Relaxed structures from a DFT study of Ta substituting for Ti at the (113) twin boundary in C54 TiSi2

They can include metastable forms and reference structures, such as a clean host or a free molecule. Learned potentials proposed many of the starting structures, and made any amorphous part.

A periodic cell (Si96TaTi47), relaxed in r2SCAN with the first 20 atoms held:
144
Lattice="9.5151 0 0 3.6002 7.5218 0 0 0 28.5201" pbc="T T T"
Si 4.846 6.03 0.62
Si 9.604 6.03 0.62
Si 2.332 2.714 0.798
Si 7.089 2.714 0.798
Si 7.17 7.119 0.988
Si 11.927 7.119 0.988
Ti 4.736 3.611 1.325
Ti 9.494 3.611 1.325
Ti 1.089 0.76 1.959
Ti 5.847 0.76 1.959
Si 5.851 3.106 26.731
Si 10.609 3.106 26.731
Si 4.641 5.986 26.879
Si 9.398 5.986 26.879
Ti 3.598 1.864 27.319
Ti 8.355 1.864 27.319
Si 1.187 0.91 28.019
Si 5.945 0.91 28.019
Ti 2.397 4.916 28.019
Ti 7.155 4.916 28.019
Si 2.348 4.867 2.133
Si 7.105 4.867 2.134
Si 3.523 1.893 2.761
Si 8.28 1.893 2.762
Si 4.792 5.922 3.015
Si 9.549 5.922 3.015
Si 5.927 3.071 3.509
Si 10.685 3.072 3.508
Ti 7.139 7.051 3.67
Ti 11.896 7.051 3.67
Ti 3.53 4.159 4.307
Ti 8.288 4.159 4.307
Si 1.125 0.718 4.496
Si 5.883 0.716 4.495
Si 5.928 5.317 5.126
Si 10.685 5.319 5.125
Si 3.573 1.808 5.266
Si 8.331 1.809 5.269
Si 3.595 6.43 5.843
Si 8.353 6.427 5.845
Ti 5.936 2.951 6.048
Ti 10.688 2.954 6.047
Ti 2.349 0.05 6.633
Ti 7.104 0.053 6.635
Si 3.539 4.118 6.851
Si 8.291 4.115 6.853
Si 4.704 1.201 7.421
Si 9.46 1.2 7.425
Si 5.982 5.207 7.619
Si 10.732 5.212 7.62
Si 2.416 2.297 8.143
Si 7.158 2.315 8.176
Ti 3.575 6.369 8.386
Ti 8.328 6.372 8.39
Ti 4.75 3.453 9.003
Ti 9.514 3.452 9.001
Si 7.084 0.002 9.179
Si 5.919 7.515 9.176
Si 7.107 4.623 9.807
Si 2.335 4.657 9.813
Si 4.796 1.079 9.938
Si 9.531 1.076 9.941
Si 4.796 5.726 10.524
Si 9.553 5.722 10.519
Ta 2.361 2.265 10.716
Ti 7.114 2.272 10.71
Ti 7.15 6.829 11.326
Ti 11.904 6.828 11.334
Si 4.75 3.468 11.578
Si 9.488 3.461 11.573
Si 1.167 0.458 12.143
Si 5.969 0.462 12.11
Si 2.507 4.423 12.477
Si 7.254 4.425 12.474
Si 3.768 1.513 12.643
Si 8.455 1.54 12.627
Ti 4.757 5.653 13.064
Ti 9.516 5.652 13.056
Ti 5.965 2.605 13.759
Ti 10.709 2.612 13.76
Si 7.163 6.616 13.763
Si 11.919 6.621 13.769
Si 3.494 1.494 14.895
Si 8.268 1.494 14.889
Si 6.024 4.81 15.062
Si 10.777 4.817 15.061
Si 1.185 0.399 15.246
Si 5.945 0.401 15.258
Ti 3.619 3.916 15.584
Ti 8.378 3.914 15.591
Ti 7.268 6.764 16.224
Ti 12.03 6.765 16.227
Si 6.009 2.655 16.396
Si 10.766 2.658 16.396
Si 4.834 5.627 17.031
Si 9.592 5.63 17.029
Si 3.567 1.6 17.286
Si 8.321 1.602 17.283
Si 2.431 4.452 17.773
Si 7.187 4.452 17.775
Ti 1.218 0.472 17.934
Ti 5.976 0.472 17.937
Ti 4.827 3.364 18.572
Ti 9.585 3.364 18.571
Si 7.231 6.805 18.761
Si 11.989 6.806 18.762
Si 2.429 2.204 19.394
Si 7.187 2.205 19.395
Si 4.783 5.712 19.536
Si 9.541 5.712 19.536
Si 4.761 1.096 20.11
Si 9.519 1.095 20.109
Ti 2.422 4.571 20.315
Ti 7.179 4.571 20.315
Ti 6.008 7.47 20.899
Ti 10.765 7.47 20.899
Si 4.82 3.41 21.116
Si 9.578 3.409 21.116
Si 3.653 6.322 21.69
Si 8.41 6.322 21.69
Si 2.376 2.308 21.888
Si 7.134 2.307 21.888
Si 5.956 5.209 22.442
Si 10.713 5.209 22.442
Ti 4.782 1.153 22.654
Ti 9.54 1.153 22.654
Ti 3.599 4.069 23.26
Ti 8.357 4.069 23.26
Si 6.032 7.517 23.443
Si 10.789 7.517 23.443
Si 6 2.903 24.069
Si 10.758 2.903 24.069
Si 3.573 6.436 24.206
Si 8.33 6.436 24.206
Si 3.552 1.799 24.782
Si 8.309 1.8 24.782
Ti 6.001 5.251 24.977
Ti 10.758 5.252 24.977
Ti 1.201 0.698 25.586
Ti 5.958 0.698 25.586
Si 3.615 4.06 25.83
Si 8.373 4.06 25.83
Si 7.155 7.057 26.373
Si 11.912 7.057 26.373

A periodic cell (Si96TaTi47), relaxed in r2SCAN with the first 20 atoms held:
144
Lattice="9.5151 0 0 3.6002 7.5218 0 0 0 28.5201" pbc="T T T"
Si 4.846 6.03 0.62
Si 9.604 6.03 0.62
Si 2.332 2.714 0.798
Si 7.089 2.714 0.798
Si 7.17 7.119 0.988
Si 11.927 7.119 0.988
Ti 4.736 3.611 1.325
Ti 9.494 3.611 1.325
Ti 1.089 0.76 1.959
Ti 5.847 0.76 1.959
Si 5.851 3.106 26.731
Si 10.609 3.106 26.731
Si 4.641 5.986 26.879
Si 9.398 5.986 26.879
Ti 3.598 1.864 27.319
Ti 8.355 1.864 27.319
Si 1.187 0.91 28.019
Si 5.945 0.91 28.019
Ti 2.397 4.916 28.019
Ti 7.155 4.916 28.019
Si 2.349 4.866 2.133
Si 7.106 4.867 2.133
Si 3.524 1.892 2.761
Si 8.282 1.892 2.761
Si 4.795 5.922 3.015
Si 9.552 5.921 3.014
Si 5.929 3.07 3.508
Si 10.687 3.07 3.509
Ti 7.142 7.05 3.67
Ti 11.9 7.05 3.671
Ti 3.534 4.158 4.304
Ti 8.292 4.158 4.304
Si 1.129 0.716 4.495
Si 5.886 0.716 4.494
Si 5.932 5.315 5.125
Si 10.689 5.315 5.124
Si 3.577 1.809 5.267
Si 8.335 1.809 5.267
Si 3.603 6.424 5.842
Si 8.359 6.425 5.841
Ti 5.94 2.949 6.049
Ti 10.697 2.949 6.05
Ti 2.355 0.049 6.63
Ti 7.112 0.049 6.628
Si 3.542 4.112 6.847
Si 8.301 4.112 6.847
Si 4.708 1.197 7.42
Si 9.465 1.194 7.421
Si 5.987 5.211 7.619
Si 10.743 5.212 7.62
Si 2.411 2.307 8.17
Si 7.167 2.314 8.175
Ti 3.581 6.366 8.389
Ti 8.335 6.365 8.385
Ti 9.521 3.449 8.991
Ti 4.762 3.451 8.992
Si 2.335 0.002 9.177
Si 7.059 0.008 9.165
Si 2.363 4.599 9.788
Si 7.123 4.608 9.8
Si 4.792 1.079 9.94
Si 9.586 1.087 9.934
Si 4.825 5.711 10.505
Si 9.554 5.708 10.507
Ti 2.371 2.259 10.707
Ti 7.125 2.258 10.711
Ti 7.161 6.816 11.329
Ta 11.915 6.821 11.337
Si 4.752 3.449 11.56
Si 9.517 3.452 11.56
Si 1.218 0.475 12.136
Si 5.942 0.472 12.121
Si 2.545 4.381 12.473
Si 7.283 4.406 12.477
Si 3.712 1.528 12.624
Si 8.47 1.568 12.642
Ti 4.787 5.645 13.031
Ti 9.545 5.652 13.038
Ti 5.964 2.599 13.757
Ti 10.716 2.612 13.765
Si 7.197 6.593 13.766
Si 11.985 6.556 13.816
Si 3.51 1.498 14.886
Si 8.256 1.485 14.896
Si 6.014 4.812 15.059
Si 10.751 4.817 15.079
Si 1.189 0.401 15.244
Si 5.938 0.399 15.256
Ti 3.605 3.934 15.563
Ti 8.364 3.917 15.585
Ti 7.25 6.771 16.227
Ti 12.006 6.773 16.248
Si 5.995 2.659 16.393
Si 10.751 2.658 16.396
Si 4.823 5.627 17.031
Si 9.572 5.633 17.037
Si 3.551 1.606 17.281
Si 8.309 1.607 17.287
Si 2.419 4.45 17.771
Si 7.171 4.454 17.774
Ti 1.204 0.474 17.933
Ti 5.961 0.476 17.938
Ti 4.816 3.365 18.573
Ti 9.574 3.366 18.573
Si 7.22 6.809 18.761
Si 11.975 6.809 18.769
Si 2.417 2.206 19.393
Si 7.175 2.208 19.396
Si 4.772 5.713 19.536
Si 9.529 5.713 19.54
Si 4.749 1.098 20.111
Si 9.508 1.098 20.111
Ti 2.412 4.571 20.315
Ti 7.169 4.573 20.316
Ti 5.997 7.471 20.899
Ti 10.754 7.472 20.901
Si 4.811 3.411 21.116
Si 9.569 3.411 21.116
Si 3.643 6.323 21.691
Si 8.4 6.324 21.691
Si 2.369 2.309 21.888
Si 7.127 2.309 21.89
Si 5.948 5.21 22.442
Si 10.705 5.21 22.442
Ti 4.776 1.154 22.654
Ti 9.533 1.154 22.654
Ti 3.592 4.07 23.261
Ti 8.35 4.07 23.261
Si 6.026 7.518 23.443
Si 10.784 7.517 23.444
Si 5.994 2.904 24.07
Si 10.752 2.903 24.069
Si 3.568 6.437 24.207
Si 8.326 6.437 24.207
Si 3.547 1.8 24.783
Si 8.305 1.8 24.783
Ti 5.998 5.252 24.977
Ti 10.756 5.252 24.977
Ti 1.197 0.699 25.586
Ti 5.954 0.699 25.587
Si 3.614 4.06 25.83
Si 8.371 4.06 25.83
Si 7.152 7.057 26.373
Si 11.91 7.057 26.374

A periodic cell (Si96TaTi47), relaxed in r2SCAN with the first 20 atoms held:
144
Lattice="9.5151 0 0 3.6002 7.5218 0 0 0 28.5201" pbc="T T T"
Si 4.846 6.03 0.62
Si 9.604 6.03 0.62
Si 2.332 2.714 0.798
Si 7.089 2.714 0.798
Si 7.17 7.119 0.988
Si 11.927 7.119 0.988
Ti 4.736 3.611 1.325
Ti 9.494 3.611 1.325
Ti 1.089 0.76 1.959
Ti 5.847 0.76 1.959
Si 5.851 3.106 26.731
Si 10.609 3.106 26.731
Si 4.641 5.986 26.879
Si 9.398 5.986 26.879
Ti 3.598 1.864 27.319
Ti 8.355 1.864 27.319
Si 1.187 0.91 28.019
Si 5.945 0.91 28.019
Ti 2.397 4.916 28.019
Ti 7.155 4.916 28.019
Si 2.347 4.867 2.134
Si 7.105 4.867 2.134
Si 3.523 1.893 2.763
Si 8.28 1.893 2.763
Si 4.792 5.922 3.015
Si 9.549 5.922 3.015
Si 5.927 3.071 3.51
Si 10.684 3.071 3.51
Ti 7.139 7.051 3.671
Ti 11.896 7.051 3.671
Ti 3.53 4.16 4.307
Ti 8.288 4.16 4.307
Si 1.124 0.716 4.496
Si 5.882 0.717 4.496
Si 5.927 5.318 5.128
Si 10.684 5.317 5.128
Si 3.572 1.81 5.27
Si 8.33 1.81 5.271
Si 3.595 6.427 5.845
Si 8.353 6.426 5.845
Ti 5.933 2.951 6.051
Ti 10.691 2.951 6.051
Ti 2.347 0.052 6.633
Ti 7.105 0.051 6.635
Si 3.534 4.113 6.851
Si 8.294 4.112 6.852
Si 4.702 1.199 7.424
Si 9.458 1.2 7.427
Si 5.977 5.215 7.621
Si 10.735 5.213 7.624
Si 2.401 2.313 8.177
Si 7.157 2.313 8.178
Ti 3.57 6.369 8.391
Ti 8.331 6.368 8.39
Ti 4.756 3.453 8.992
Ti 9.513 3.45 8.998
Si 2.32 0.006 9.178
Si 7.082 0.005 9.181
Si 2.351 4.615 9.807
Si 7.109 4.619 9.801
Si 4.78 1.085 9.938
Si 9.541 1.081 9.949
Si 4.803 5.718 10.512
Si 9.562 5.722 10.518
Ti 2.348 2.269 10.714
Ti 7.109 2.271 10.713
Ti 7.148 6.827 11.32
Ti 11.909 6.818 11.328
Si 4.744 3.458 11.56
Si 9.465 3.461 11.568
Si 1.201 0.46 12.128
Si 5.956 0.458 12.095
Si 2.543 4.413 12.475
Si 7.239 4.425 12.451
Si 3.709 1.532 12.615
Si 8.451 1.525 12.62
Ti 4.769 5.647 13.051
Ti 9.515 5.652 13.054
Ti 5.96 2.595 13.757
Ta 10.713 2.615 13.764
Si 7.16 6.621 13.756
Si 11.945 6.612 13.765
Si 3.526 1.499 14.874
Si 8.274 1.496 14.88
Si 6.031 4.804 15.052
Si 10.769 4.846 15.074
Si 1.195 0.372 15.239
Si 5.951 0.391 15.264
Ti 3.616 3.915 15.578
Ti 8.382 3.901 15.6
Ti 7.268 6.765 16.216
Ti 12.033 6.766 16.228
Si 10.778 2.646 16.417
Si 6.014 2.654 16.394
Si 4.839 5.621 17.026
Si 9.581 5.631 17.032
Si 3.559 1.604 17.272
Si 8.322 1.604 17.277
Si 2.433 4.454 17.77
Si 7.183 4.453 17.773
Ti 1.218 0.468 17.93
Ti 5.973 0.473 17.934
Ti 4.827 3.361 18.569
Ti 9.582 3.365 18.57
Si 7.229 6.807 18.755
Si 11.986 6.808 18.76
Si 2.43 2.201 19.392
Si 7.188 2.204 19.392
Si 4.782 5.71 19.533
Si 9.539 5.712 19.538
Si 4.76 1.095 20.109
Si 9.519 1.094 20.107
Ti 2.42 4.569 20.312
Ti 7.178 4.57 20.315
Ti 6.007 7.468 20.896
Ti 10.765 7.47 20.898
Si 4.819 3.409 21.114
Si 9.576 3.408 21.115
Si 3.651 6.321 21.688
Si 8.409 6.322 21.689
Si 2.375 2.306 21.887
Si 7.132 2.307 21.887
Si 5.955 5.208 22.441
Si 10.713 5.208 22.441
Ti 4.782 1.153 22.653
Ti 9.539 1.152 22.652
Ti 3.599 4.068 23.259
Ti 8.356 4.068 23.259
Si 6.031 7.516 23.442
Si 10.788 7.516 23.442
Si 6 2.902 24.069
Si 10.757 2.902 24.068
Si 3.572 6.435 24.205
Si 8.33 6.435 24.206
Si 3.551 1.799 24.781
Si 8.309 1.799 24.781
Ti 6 5.251 24.976
Ti 10.758 5.251 24.976
Ti 1.2 0.698 25.586
Ti 5.958 0.698 25.586
Si 3.615 4.06 25.829
Si 8.373 4.059 25.829
Si 7.154 7.057 26.372
Si 11.912 7.056 26.372

A periodic cell (Si96TaTi47), relaxed in r2SCAN with the first 20 atoms held:
144
Lattice="9.5151 0 0 3.6002 7.5218 0 0 0 28.5201" pbc="T T T"
Si 4.846 6.03 0.62
Si 9.604 6.03 0.62
Si 2.332 2.714 0.798
Si 7.089 2.714 0.798
Si 7.17 7.119 0.988
Si 11.927 7.119 0.988
Ti 4.736 3.611 1.325
Ti 9.494 3.611 1.325
Ti 1.089 0.76 1.959
Ti 5.847 0.76 1.959
Si 5.851 3.106 26.731
Si 10.609 3.106 26.731
Si 4.641 5.986 26.879
Si 9.398 5.986 26.879
Ti 3.598 1.864 27.319
Ti 8.355 1.864 27.319
Si 1.187 0.91 28.019
Si 5.945 0.91 28.019
Ti 2.397 4.916 28.019
Ti 7.155 4.916 28.019
Si 2.344 4.867 2.133
Si 7.102 4.867 2.132
Si 3.522 1.893 2.762
Si 8.279 1.893 2.762
Si 4.787 5.922 3.014
Si 9.545 5.922 3.014
Si 5.924 3.072 3.509
Si 10.682 3.071 3.509
Ti 7.133 7.051 3.668
Ti 11.891 7.051 3.669
Ti 3.526 4.16 4.305
Ti 8.283 4.16 4.305
Si 1.118 0.717 4.495
Si 5.875 0.717 4.494
Si 5.921 5.318 5.126
Si 10.679 5.317 5.125
Si 3.564 1.811 5.269
Si 8.321 1.811 5.268
Si 3.588 6.426 5.843
Si 8.345 6.427 5.841
Ti 5.923 2.952 6.048
Ti 10.681 2.951 6.048
Ti 2.338 0.052 6.632
Ti 7.096 0.052 6.63
Si 3.524 4.113 6.849
Si 8.28 4.114 6.848
Si 4.693 1.2 7.423
Si 9.449 1.2 7.421
Si 5.965 5.213 7.62
Si 10.721 5.214 7.617
Si 2.388 2.312 8.174
Si 7.145 2.313 8.174
Ti 3.558 6.368 8.386
Ti 8.314 6.369 8.384
Ti 4.741 3.454 8.995
Ti 9.499 3.452 8.992
Si 2.309 0.002 9.176
Si 7.062 0.004 9.172
Si 2.335 4.615 9.798
Si 7.094 4.618 9.802
Si 4.766 1.086 9.938
Si 9.525 1.086 9.936
Si 4.785 5.721 10.519
Si 9.54 5.719 10.509
Ti 2.339 2.267 10.709
Ti 7.093 2.266 10.71
Ti 7.138 6.823 11.316
Ti 11.895 6.821 11.304
Si 4.719 3.462 11.569
Si 9.476 3.457 11.563
Si 1.188 0.461 12.098
Si 5.94 0.461 12.102
Si 2.465 4.416 12.432
Si 7.219 4.42 12.442
Si 3.694 1.532 12.617
Si 8.456 1.521 12.606
Ti 9.468 5.649 13.045
Ti 4.711 5.663 13.068
Si 11.823 6.627 13.72
Ti 5.947 2.6 13.753
Ti 10.712 2.595 13.752
Si 7.111 6.63 13.753
Si 3.533 1.491 14.88
Si 8.293 1.516 14.867
Si 6.031 4.807 15.043
Si 10.765 4.807 15.032
Si 5.957 0.385 15.246
Si 1.21 0.403 15.261
Ti 3.631 3.901 15.616
Ti 8.384 3.904 15.611
Ti 7.294 6.756 16.219
Ta 12.07 6.76 16.217
Si 6.033 2.646 16.395
Si 1.274 2.658 16.396
Si 4.872 5.618 17.028
Si 9.61 5.623 17.023
Si 3.577 1.594 17.281
Si 8.322 1.629 17.276
Si 2.447 4.439 17.796
Si 7.207 4.448 17.786
Ti 1.228 0.468 17.94
Ti 6 0.465 17.935
Ti 4.841 3.359 18.571
Ti 9.603 3.361 18.576
Si 7.25 6.803 18.763
Si 12.02 6.791 18.798
Si 2.451 2.196 19.401
Si 7.201 2.199 19.4
Si 4.801 5.709 19.54
Si 9.558 5.711 19.537
Si 4.775 1.092 20.111
Si 9.536 1.098 20.116
Ti 2.437 4.566 20.325
Ti 7.194 4.568 20.32
Ti 6.025 7.467 20.904
Ti 10.776 7.47 20.905
Si 4.833 3.406 21.117
Si 9.59 3.41 21.12
Si 3.667 6.321 21.695
Si 8.424 6.321 21.693
Si 2.387 2.303 21.893
Si 7.144 2.305 21.894
Si 5.968 5.206 22.445
Si 10.725 5.208 22.447
Ti 4.792 1.151 22.657
Ti 9.55 1.151 22.658
Ti 3.609 4.067 23.261
Ti 8.366 4.067 23.262
Si 6.039 7.514 23.447
Si 10.797 7.515 23.448
Si 6.007 2.902 24.072
Si 10.765 2.903 24.072
Si 3.579 6.433 24.21
Si 8.337 6.434 24.209
Si 3.558 1.798 24.782
Si 8.316 1.798 24.783
Ti 6.005 5.25 24.98
Ti 10.763 5.25 24.98
Ti 1.206 0.698 25.587
Ti 5.963 0.697 25.587
Si 3.618 4.059 25.831
Si 8.375 4.059 25.831
Si 7.157 7.057 26.375
Si 11.915 7.057 26.375

A periodic cell (Si96TaTi47), relaxed in r2SCAN with the first 20 atoms held:
144
Lattice="9.5151 0 0 3.6002 7.5218 0 0 0 28.5201" pbc="T T T"
Si 4.846 6.03 0.62
Si 9.604 6.03 0.62
Si 2.332 2.714 0.798
Si 7.089 2.714 0.798
Si 7.17 7.119 0.988
Si 11.927 7.119 0.988
Ti 4.736 3.611 1.325
Ti 9.494 3.611 1.325
Ti 1.089 0.76 1.959
Ti 5.847 0.76 1.959
Si 5.851 3.106 26.731
Si 10.609 3.106 26.731
Si 4.641 5.986 26.879
Si 9.398 5.986 26.879
Ti 3.598 1.864 27.319
Ti 8.355 1.864 27.319
Si 1.187 0.91 28.019
Si 5.945 0.91 28.019
Ti 2.397 4.916 28.019
Ti 7.155 4.916 28.019
Si 2.346 4.867 2.133
Si 7.104 4.867 2.133
Si 3.523 1.894 2.762
Si 8.28 1.894 2.762
Si 4.791 5.923 3.015
Si 9.548 5.923 3.015
Si 5.926 3.072 3.509
Si 10.684 3.072 3.509
Ti 7.138 7.051 3.67
Ti 11.895 7.052 3.669
Ti 3.53 4.16 4.305
Ti 8.287 4.16 4.305
Si 1.123 0.718 4.495
Si 5.881 0.718 4.495
Si 5.926 5.318 5.126
Si 10.684 5.319 5.125
Si 3.571 1.811 5.269
Si 8.328 1.811 5.27
Si 3.594 6.428 5.841
Si 8.351 6.428 5.843
Ti 10.689 2.953 6.049
Ti 5.932 2.952 6.05
Ti 2.346 0.052 6.632
Ti 7.103 0.053 6.635
Si 3.534 4.114 6.848
Si 8.29 4.114 6.85
Si 4.701 1.202 7.424
Si 9.458 1.202 7.423
Si 5.976 5.214 7.621
Si 10.733 5.214 7.618
Si 2.397 2.314 8.174
Si 7.154 2.317 8.178
Ti 3.57 6.371 8.384
Ti 8.323 6.372 8.385
Ti 4.751 3.454 8.995
Ti 9.512 3.452 8.992
Si 2.317 0.008 9.176
Si 7.078 0.01 9.181
Si 2.355 4.62 9.795
Si 7.104 4.618 9.805
Si 4.776 1.085 9.942
Si 9.536 1.08 9.938
Si 4.796 5.725 10.512
Si 9.564 5.708 10.489
Ti 2.345 2.273 10.708
Ti 7.107 2.269 10.714
Ti 7.146 6.826 11.323
Ti 11.897 6.823 11.332
Si 4.731 3.459 11.562
Si 9.493 3.45 11.56
Si 1.192 0.47 12.106
Si 5.934 0.504 12.129
Si 2.487 4.416 12.454
Si 7.244 4.411 12.467
Si 3.687 1.542 12.621
Si 8.469 1.537 12.626
Ti 4.752 5.66 13.043
Ta 9.504 5.66 13.04
Ti 5.937 2.622 13.763
Ti 10.717 2.607 13.754
Si 7.146 6.633 13.762
Si 11.926 6.616 13.779
Si 3.521 1.49 14.887
Si 8.252 1.484 14.888
Si 6.015 4.824 15.056
Si 10.777 4.819 15.075
Si 5.954 0.374 15.204
Si 1.185 0.412 15.27
Ti 3.623 3.913 15.595
Ti 8.376 3.917 15.576
Ti 7.28 6.761 16.226
Ti 12.047 6.765 16.242
Si 6.01 2.657 16.391
Si 10.77 2.659 16.396
Si 4.845 5.625 17.034
Si 9.598 5.618 17.04
Si 3.562 1.6 17.28
Si 8.326 1.601 17.282
Si 2.438 4.449 17.782
Si 7.191 4.443 17.772
Ti 1.219 0.472 17.94
Ti 5.978 0.467 17.922
Ti 4.83 3.359 18.572
Ti 9.588 3.359 18.576
Si 7.231 6.802 18.761
Si 11.99 6.804 18.768
Si 2.433 2.201 19.396
Si 7.188 2.2 19.392
Si 4.787 5.707 19.539
Si 9.545 5.708 19.539
Si 4.766 1.09 20.106
Si 9.52 1.094 20.114
Ti 2.425 4.566 20.32
Ti 7.182 4.567 20.315
Ti 6.011 7.467 20.9
Ti 10.768 7.467 20.902
Si 4.823 3.405 21.116
Si 9.58 3.406 21.119
Si 3.655 6.32 21.692
Si 8.412 6.32 21.691
Si 2.379 2.304 21.89
Si 7.136 2.305 21.888
Si 5.958 5.206 22.442
Si 10.715 5.207 22.444
Ti 4.785 1.15 22.654
Ti 9.542 1.151 22.656
Ti 3.601 4.066 23.26
Ti 8.358 4.067 23.261
Si 6.033 7.514 23.444
Si 10.791 7.515 23.445
Si 6.001 2.901 24.069
Si 10.759 2.902 24.07
Si 3.574 6.434 24.208
Si 8.332 6.434 24.207
Si 3.553 1.798 24.782
Si 8.31 1.798 24.783
Ti 6.002 5.25 24.978
Ti 10.759 5.25 24.978
Ti 1.202 0.697 25.586
Ti 5.959 0.697 25.587
Si 3.616 4.059 25.83
Si 8.374 4.059 25.83
Si 7.155 7.057 26.373
Si 11.913 7.056 26.374

A periodic cell (Si96TaTi47), relaxed in r2SCAN with the first 20 atoms held:
144
Lattice="9.5151 0 0 3.6002 7.5218 0 0 0 28.5201" pbc="T T T"
Si 4.846 6.03 0.62
Si 9.604 6.03 0.62
Si 2.332 2.714 0.798
Si 7.089 2.714 0.798
Si 7.17 7.119 0.988
Si 11.927 7.119 0.988
Ti 4.736 3.611 1.325
Ti 9.494 3.611 1.325
Ti 1.089 0.76 1.959
Ti 5.847 0.76 1.959
Si 5.851 3.106 26.731
Si 10.609 3.106 26.731
Si 4.641 5.986 26.879
Si 9.398 5.986 26.879
Ti 3.598 1.864 27.319
Ti 8.355 1.864 27.319
Si 1.187 0.91 28.019
Si 5.945 0.91 28.019
Ti 2.397 4.916 28.019
Ti 7.155 4.916 28.019
Si 2.348 4.866 2.133
Si 7.106 4.866 2.133
Si 3.524 1.892 2.762
Si 8.281 1.892 2.763
Si 4.794 5.921 3.015
Si 9.551 5.921 3.015
Si 5.928 3.071 3.509
Si 10.686 3.07 3.51
Ti 7.14 7.05 3.67
Ti 11.898 7.05 3.67
Ti 3.532 4.158 4.306
Ti 8.29 4.158 4.306
Si 1.127 0.715 4.496
Si 5.884 0.715 4.496
Si 5.929 5.316 5.127
Si 10.687 5.316 5.127
Si 3.575 1.808 5.27
Si 8.333 1.808 5.27
Si 3.598 6.424 5.843
Si 8.356 6.424 5.843
Ti 5.937 2.949 6.05
Ti 10.695 2.949 6.051
Ti 2.351 0.05 6.633
Ti 7.108 0.049 6.633
Si 3.539 4.11 6.85
Si 8.296 4.109 6.85
Si 4.706 1.196 7.424
Si 9.463 1.196 7.425
Si 5.982 5.211 7.622
Si 10.741 5.21 7.624
Si 2.404 2.31 8.177
Si 7.162 2.308 8.176
Ti 3.577 6.366 8.387
Ti 8.335 6.364 8.388
Ti 4.76 3.448 8.994
Ti 9.518 3.446 8.994
Si 2.328 0 9.179
Si 7.087 -0.001 9.179
Si 2.359 4.615 9.803
Si 7.117 4.611 9.801
Si 4.788 1.079 9.942
Si 9.545 1.078 9.944
Si 4.807 5.717 10.514
Si 9.568 5.715 10.513
Ti 2.357 2.268 10.713
Ti 7.117 2.263 10.711
Ti 7.158 6.81 11.317
Ti 11.917 6.813 11.325
Si 4.743 3.454 11.56
Si 9.499 3.453 11.565
Si 1.207 0.461 12.112
Si 5.968 0.459 12.11
Si 2.521 4.404 12.491
Si 7.261 4.403 12.467
Si 3.719 1.513 12.601
Si 8.475 1.523 12.616
Ti 9.521 5.65 13.045
Ti 4.762 5.649 13.05
Ti 5.947 2.601 13.762
Ti 10.719 2.603 13.761
Si 7.175 6.593 13.753
Si 11.934 6.612 13.76
Si 3.521 1.471 14.858
Si 8.27 1.488 14.879
Si 6.03 4.815 15.048
Si 10.759 4.823 15.052
Si 1.193 0.406 15.253
Si 5.943 0.403 15.253
Ta 3.612 3.905 15.609
Ti 8.375 3.905 15.591
Ti 7.267 6.766 16.221
Ti 12.025 6.766 16.222
Si 6.022 2.656 16.399
Si 10.752 2.654 16.4
Si 4.859 5.649 17.025
Si 9.585 5.63 17.03
Si 3.554 1.606 17.264
Si 8.316 1.6 17.28
Si 2.394 4.461 17.794
Si 7.179 4.456 17.774
Ti 1.208 0.476 17.938
Ti 5.965 0.477 17.935
Ti 4.815 3.366 18.562
Ti 9.572 3.365 18.572
Si 7.228 6.809 18.76
Si 11.982 6.813 18.76
Si 2.428 2.208 19.387
Si 7.179 2.208 19.392
Si 4.778 5.711 19.536
Si 9.532 5.714 19.538
Si 4.754 1.1 20.11
Si 9.514 1.1 20.11
Ti 2.416 4.572 20.32
Ti 7.175 4.573 20.316
Ti 6.002 7.472 20.896
Ti 10.76 7.471 20.898
Si 4.817 3.41 21.113
Si 9.573 3.411 21.116
Si 3.647 6.325 21.69
Si 8.404 6.325 21.691
Si 2.37 2.31 21.886
Si 7.128 2.309 21.886
Si 5.951 5.21 22.441
Si 10.708 5.21 22.444
Ti 4.778 1.155 22.653
Ti 9.536 1.154 22.653
Ti 3.595 4.07 23.259
Ti 8.352 4.07 23.26
Si 6.028 7.518 23.441
Si 10.785 7.518 23.442
Si 5.997 2.904 24.068
Si 10.755 2.903 24.068
Si 3.57 6.437 24.206
Si 8.328 6.437 24.206
Si 3.549 1.8 24.782
Si 8.306 1.8 24.781
Ti 5.999 5.252 24.976
Ti 10.757 5.252 24.977
Ti 1.198 0.698 25.586
Ti 5.956 0.699 25.586
Si 3.615 4.06 25.829
Si 8.372 4.06 25.83
Si 7.154 7.057 26.373
Si 11.911 7.057 26.372
